- bare Ru(0001), surface Ru atom (bonded to 9 Ru, and to C of the adsorbate; 0.1 Å above the adsorbate-free surface's top heavy atom; one of 2 alike) beside intact adsorbed benzotriazole, coverage 0.99 per nm²: RPBE ΔSCF on r2SCAN+rVV10 geometries (remark: its lab check passed, but had no case like this) core-level Ru 3d5/2 binding energy (from the Fermi level, calibrated to one measured line) 279.60 eV, core-level Ru 3d5/2 binding-energy shift (relative to the substrate's own line) -0.40 eV